Calculated properties

When a neutral vacant Ge site (VGe) (site 4 of 6) in Sn5SiGe6 in P3m1, #156 (vs. pure elements, 36 atoms/cell) is calculated with RPBE (remark: doubtful: it includes the strain energy of another functional's geometry), the formation energy is 0.2 eV.
We ran PBE+D3(BJ) on WMoS2Se2 in P3m1 and found that its theoretical gap between the highest occupied and lowest unoccupied levels is 0.138 eV.
We ran WC on a slab cut parallel to the (010) plane of ruthenium ditelluride (RuTe2) (~13 Å thick, outermost Te replaced by S) (remark: doubtful: the gap is so narrow that the bands may be crossed or inverted) and found that its theoretical band gap is 0.1 eV.
We ran DFT-PBE on a P dopant on a C site (P_C) (site 1 of 3) in Ta4VC5 in R-3m, #166 (20% P doping) and found that its electronic DOS in a window of about ±0.4 eV centered on the Fermi energy is 0.541 states/eV per atom.
Experimentally, bulk NiAs2 (β, rammelsbergite, marcasite type, Pnnm) has a band gap of 0.05 eV (ceramic, thermal gap, approximate, from data at 400-500 K, resistivity vs temperature). We ran DFT-PBEsol on the (010) marcasite-type nickel diarsenide surface (t_film = 14.4 Å) and found that its theoretical band gap is 0.0 eV.
We ran PBE+U on CdHg2Zn3Se3Te3 in P31m, #157 (remark: doubtful: it includes the strain energy of another functional's geometry) and found that its alloy formation enthalpy from the P3m1 parent compounds HgZnSeTe and CdZnSeTe is 0.346 meV/atom.
Measurements on C (graphene) find a work function of 4.5 eV (monolayer, neutral graphene). We ran DFT (LDA) on a nanosheet of carbon (C) in R-3m, #166 (1 layer thick) and found that its work function is 4.5 eV.
When the (111) surface of Ag in Fm-3m (12.0 Å film) is calculated with DFT-PBE, the mean nearest-neighbour distance is 2.915 angstrom, the geometric slab thickness excluding atomic radii is 9.494 angstrom and the shortest interatomic distance is 2.912 angstrom.
When a nanosheet of 3R-molybdenum disulphide in R3m, #160 (3-layer slab) is calculated with non-SCC DFTB+LJ (tight binding), the theoretical direct band gap is 2.199 eV.
When a neutral Ga antisite on the In site (GaIn) in ordered In0.25Ga0.25Al0.5N in P-42m, #111 (vs. pure elements, 32 atoms/cell) is calculated with DFT (LDA), the formation energy is -1.4 eV.
When a neutral vacant La site (VLa) in C15 Mg2La in Fd-3m, #227 (La-rich case, periodic cell with 24 atoms) is calculated with DFT-PBEsol, the formation energy is 1.9 eV.
When a neutral N vacancy (next to 2 Sc and 4 Y) in Y2Sc3N5 in C2/m (30-atom cell) is calculated with DFT-r2SCAN, the average outward displacement of the defect's nearest neighbors is 0.068 angstrom and the maximum change in position of a host atom is 0.112 angstrom.
When CdGeCl6 in R3, #146 is calculated with SevenNet-l3i5+D3(BJ) (machine-learned potential), the Hill shear modulus is 6.81 GPa, the Hill Young's modulus E_H is 17.55 GPa, the C11 is 36.35 GPa, the C12 is 19.01 GPa, the C13 is 3.57 GPa and the C33 is 16.50 GPa.
When Pt6SiGe2 in P-6 is calculated with DFT-PBEsol, the electronic DOS in a window of about ±0.4 eV centered on the Fermi energy is 0.219 states/eV per atom.
We ran PBE+D3(BJ) on the (11-20) Mg2ZnSTe2 surface in P3m1, #156 (t_film = 4.3 Å) and found that its ionization potential is 5.7 eV.
When the (100) tetragonal barium plumbate surface (t_film = 6.0 Å) is calculated with MACE-MPA-0 (machine-learned potential), the surface energy per unit area is 0.6 J m⁻².
We ran PET-OMat-S (machine-learned potential) on the (010) surface of C54 TiGe2 in Fddd (10.7 Å film) and found that its surface energy per unit area is 1.3 J m⁻².
We ran PBE+D3(BJ) on a sheet of HfSeTe in P3m1 (4 layers) and found that its cleaving energy is 0.5 J m⁻².
Experimentally, HfO2 (phase not stated) has an electron affinity of 2.5 eV. We ran revTPSS on the (001) rutile hafnia surface (t_film = 8.0 Å) and found that its EA is 1.7 eV.
When a nanosheet of chloromagnesite (magnesium dichloride) (2-layer slab) is calculated with r2SCAN+D4, the ionization potential is 8.6 eV.
We ran DFT-r2SCAN on ordered Na0.5Li0.5CrF4 in Immm, #71 and found that its largest on-site spin moment is 2.362 μ_B.
We ran DFT-r2SCAN on niobium monocarbide (NbC) in P63/mmc, #194 and found that its electronic DOS in a window of about ±0.2 eV centered on the Fermi energy is 0.224 states/eV per atom.
When the (100) Ga2AlSb3 surface in I-4m2, #119 (t_film = 8.8 Å) is calculated with DFT-PBE, the ionization potential is 4.7 eV.
We ran DFT-PBEsol on a sheet of TaSnS4 in P2/m (2 layers) and found that its electronic DOS in a window of about ±0.2 eV centered on the Fermi energy is 0.402 states/eV per atom.
We ran vdW-DF2 on In2HfSiO7 in Cm and found that its m_e* is 0.40 mₑ.
We ran PBE+D3(BJ) on a Nb dopant on a Hf site (NbHf) (next to 4 S and 2 Se) in HfSSe in P2/m, #10 (biaxially strained by -3% in (100) (hexagonal {0001}), doped at 1 in 8) and found that its ΔE_sub is 1.9 eV.
We ran DFT-PBEsol on ordered Al0.25Ga0.75N in Amm2, #38 and found that its highest Γ-point phonon frequency of the simulation cell is 695.8 cm^-1.
When a B dopant on a Si site (BSi) in Si2GeO6 in C2, #5 (substituted fraction x = 1/8) is calculated with DFT-PBE, the total spin moment m_s of the cell is 1 μ_B and the largest on-site spin moment is 0.181 μ_B.
When HfSi2N4 in Cc, #9 is calculated with HSEsol, the theoretical band gap is 2.9 eV.
When bulk TlI (Cmcm) is measured, the band gap is 2.8 eV. We ran HSE06@PBE on a nanosheet of orthorhombic thallium(I) iodide (3-layer slab) and found that its theoretical direct band gap is 2.772 eV.
In the lab, CuGaSe2 (I-42d) shows a band gap of 1.67 eV (chalcopyrite). When chalcopyrite copper gallium selenide is calculated with DFT-r2SCAN, the theoretical direct band gap is 0.523 eV.
We ran rVV10 on Hf2ZrPtS8 in P-1, #2 (remark: doubtful: it includes the strain energy of another functional's geometry) and found that its alloy formation enthalpy from the C2/m parent compounds HfPtS4 and HfZrS4 is 29.53 meV/atom.